First-principles data

beta-Ga2O3 [C2/m], H on O's site, threefold (two tetrahedral Ga neighbors) O site, charge +1, no free-carrier scattering, 1e20 defects/cm³ | PBEsol (partly with r2SCAN force constants) + T-matrix and Boltzmann transport (remark: the same calculation in r2SCAN missed its lab check on dopants that give free carriers; the defect's scattering is probably a little low; the longest shear waves are probably too slow) | mean phonon relaxation rate due to defect scattering at 1 THz 0.21 ns⁻¹
4H-SiC, Fe_i, polytype 4H, charge state 0, unpaired electrons: 2, defect conc. 1E20/cm³ | r2SCAN + T-matrix and Boltzmann transport (remark: this method missed its lab check; leaves out scattering by the defect's spin or reorientation; rough, as an atom is too loosely held to be harmonic) | mean phonon relaxation rate due to defect scattering at 2 THz 1.1 ns⁻¹ | mean phonon relaxation rate due to defect scattering at 3 THz 8.5 ns⁻¹ | mean phonon relaxation rate due to defect scattering at 4 THz 80 ns⁻¹ | mean phonon relaxation rate due to defect scattering at 6 THz 280 ns⁻¹ | mean phonon relaxation rate due to defect scattering at 8 THz 150 ns⁻¹ | mean phonon relaxation rate due to defect scattering at 12 THz 150 ns⁻¹
α-Al2O3, F_O, 1E20 defects/cc, defect charge +1, free-carrier scattering off | PBEsol (partly with r2SCAN force constants) + T-matrix and Boltzmann transport (remark: the same calculation in r2SCAN missed its lab check on dopants that give free carriers; the defect's scattering is probably a little low) | mean phonon relaxation rate due to defect scattering at 2 THz 0.16 ns⁻¹ | mean phonon relaxation rate due to defect scattering at 3 THz 0.89 ns⁻¹ | mean phonon relaxation rate due to defect scattering at 4 THz 3.1 ns⁻¹ | mean phonon relaxation rate due to defect scattering at 6 THz 23 ns⁻¹ | mean phonon relaxation rate due to defect scattering at 8 THz 50 ns⁻¹ | mean phonon relaxation rate due to defect scattering at 12 THz 80 ns⁻¹
β-Si3N4 [#176], Y_Si, 1E20 defects/cc, defect charge -1, free-carrier scattering off | HSE06 (partly with r2SCAN force constants) + T-matrix and Boltzmann transport (remark: the same calculation in r2SCAN missed its lab check on dopants that give free carriers; the defect's scattering is probably a little low; this method makes the pure crystal's conductivity far too high) | mean phonon relaxation rate due to defect scattering at 2 THz 10 ns⁻¹ | mean phonon relaxation rate due to defect scattering at 3 THz 330 ns⁻¹ | mean phonon relaxation rate due to defect scattering at 4 THz 440 ns⁻¹ | mean phonon relaxation rate due to defect scattering at 6 THz 200 ns⁻¹ | mean phonon relaxation rate due to defect scattering at 8 THz 190 ns⁻¹ | mean phonon relaxation rate due to defect scattering at 12 THz 160 ns⁻¹
wurtzite BeO, C_Be, 1×10²⁰ cm⁻³ defects in the -4 charge state, C displaced on relaxation into an interstitial–vacancy-like pair, without phonon–carrier scattering | PBEsol (partly with r2SCAN force constants) + T-matrix and Boltzmann transport (remark: the same calculation in r2SCAN missed its lab check on dopants that give free carriers; the defect's scattering is probably a little low) | mean phonon relaxation rate due to defect scattering at 3 THz 14 ns⁻¹ | mean phonon relaxation rate due to defect scattering at 4 THz 71 ns⁻¹ | mean phonon relaxation rate due to defect scattering at 6 THz 290 ns⁻¹ | mean phonon relaxation rate due to defect scattering at 8 THz 310 ns⁻¹ | mean phonon relaxation rate due to defect scattering at 12 THz 290 ns⁻¹ | mean phonon relaxation rate due to defect scattering at 16 THz 340 ns⁻¹
zincite (ZnO), vanadium replacing zinc, 1E20 defects/cc, defect charge +3, free-carrier scattering off | PBEsol (partly with r2SCAN force constants) + T-matrix and Boltzmann transport (remark: the same calculation in r2SCAN missed its lab check on dopants that give free carriers; the defect's scattering is probably a little low; the longest shear waves are probably too slow) | mean phonon relaxation rate due to defect scattering at 0.5 THz 0.084 ns⁻¹ | mean phonon relaxation rate due to defect scattering at 1 THz 0.91 ns⁻¹
MgO [#225], Ca_Mg, electrically neutral, 1x10^20 defects/cc | PBEsol (partly with r2SCAN force constants) + T-matrix and Boltzmann transport (remark: the same calculation in r2SCAN missed its lab check) | mean phonon relaxation rate due to defect scattering at 2 THz 0.11 ns⁻¹ | mean phonon relaxation rate due to defect scattering at 3 THz 0.47 ns⁻¹ | mean phonon relaxation rate due to defect scattering at 4 THz 1.6 ns⁻¹ | mean phonon relaxation rate due to defect scattering at 6 THz 18 ns⁻¹ | mean phonon relaxation rate due to defect scattering at 8 THz 65 ns⁻¹ | mean phonon relaxation rate due to defect scattering at 12 THz 120 ns⁻¹
zinc-blende GaAs [#216], Fe_Ga, neutral charge state, spin moment 5 μ_B, defect density 1×10²⁰ cm⁻³ | PBEsol (partly with r2SCAN force constants) + T-matrix and Boltzmann transport (remark: the same calculation in r2SCAN missed its lab check; leaves out scattering by the defect's spin or reorientation; the change in the bonds probably reaches beyond the atoms calculated) | mean phonon relaxation rate due to defect scattering at 0.5 THz 0.030 ns⁻¹ | mean phonon relaxation rate due to defect scattering at 1 THz 0.60 ns⁻¹ | mean phonon relaxation rate due to defect scattering at 1.5 THz 4.3 ns⁻¹ | mean phonon relaxation rate due to defect scattering at 2 THz 16 ns⁻¹ | mean phonon relaxation rate due to defect scattering at 3 THz 28 ns⁻¹ | mean phonon relaxation rate due to defect scattering at 4 THz 5.6 ns⁻¹